DFT results

crystal & symmetry & case & experimental value & theory & calculated E_gap [eV] \\
\hline
zinc-blende CdTe & F-43m & +1.5% biaxial strain in the (001) plane & unstrained CdTe (zinc blende, F-43m): band gap = 1.5 eV & mBJ & 1.70 \\
villiaumite (NaF) & - & - & band gap = 11.5 eV & PBEsol & 6.12 \\
fcc Pd & - & - & band gap = 0 eV (a metal, no gap) & BLYP & 0.00 \\
half-Heusler VFeSb & - & at 4 GPa & - & LDA (VWN) & 0.28 \\
LiHF2 & R-3m & - & - & PBE & 8.04 \\
C15 YPt2 & - & on the lattice of LaPt2 & unstrained YPt2 (C15, Fd-3m): band gap = 0 eV (a metal, no gap) & LDA+SOC & 0.00 \\
B1 BaS & - & - & band gap = 3.78 eV & WC & 2.18 \\
antifluorite Li2Se & Fm-3m & - & - & GW (G₀W₀@PBE) & 4.40 \\
c-BP & - & -0.5% uniaxial strain along [110] & unstrained BP (adamantine, F-43m): band gap = 2.0 eV (300 K) & HSE06 & 2.10 \\
Sc2AlN3 & P-3m1 & +3% biaxial strain in the (10-10) plane & - & GW (G₀W₀@PBEsol) & 1.44 \\
alpha-GeTe & R3m & -2.4% biaxial strain in the (0001) plane & unstrained GeTe (R3m): optical gap = 0.5 eV & B3PW91 & 0.93 \\
zinc-blende AlP & F-43m & - & band gap = 2.45 eV (300 K) & HSE06 & 2.37 \\